* rock-salt TiB [Fm-3m]: PBEsol B0 184 GPa
* wurtzite InN [P63mc], +1.2% biaxial strain in the (0001) plane: PBEsol unit-cell parameter a 3.573 Å, cell length c 5.648 Å, ρ 6.850 g/cm³, mean NN distance 2.165 Å, minimum first-shell distance around In 2.165 Å, maximum distance from In to its first-shell neighbors 2.167 Å; vs observed: unstrained InN (P63mc): a = 3.548, c = 5.703 Å; unstrained InN (wurtzite, P63mc): density 6.88 g/cm³ (300 K)
* K3P [Fm-3m, No. 225]: PBEsol lowest optical-branch frequency at the BZ center (negative for an imaginary mode) 78.41 1/cm
* ordered Ga0.5Sc0.5N [P3m1, No. 156]: HSEsol theoretical band gap 3.44 eV
* TaWMo [I4mm, No. 107]: r2SCAN average volume per atom 16.4 Å3/atom
* Heusler YAu2In [Fm-3m, No. 225]: PBEsol elastic constant C44 39.52 GPa, Poisson's ratio from the Hill-averaged bulk and shear moduli 0.385, isotropic aggregate VP 3.413 km/s, S-wave velocity of the polycrystalline material 1.476 km/s, θD from elastic constants 181.8 K
* cristobalite-type BAsO4, +1.5% (001) biaxial strain: HSE06 theoretical band gap 6.69 eV
* AlBAs2 [P-4m2, No. 115]: PBE average volume per atom 18.5 Å3/atom
* L12 Pt3Ag [Pm-3m]: PBEsol E_f 0.03 eV atom⁻¹
* AlB2-type TiB2: PBEsol elastic constant C33 473.2 GPa, elastic constant C44 275.5 GPa, intraband plasma frequency ωp (E ∥ c) 3.384 eV, orientation-averaged ρλ product 23.17 10⁻¹⁶ Ω m², ρ0λ within the basal plane 21.38 10⁻¹⁶ Ω m², ρλ product along [001] 27.84 10⁻¹⁶ Ω m²; vs observed: C33 439.3 GPa (single crystal), C44 250 GPa (single crystal)
* ordered Cs0.5Na0.5I [P4/mmm, No. 123]: PBEsol (remark: doubtful: the cell and its end members may not have kept one structure) formation energy referenced to the Fm-3m phases of NaI and CsI 109.7 meV atom⁻¹
* AgCuAl [F-43m, No. 216]: PBEsol average volume per atom 16.5 Å3/atom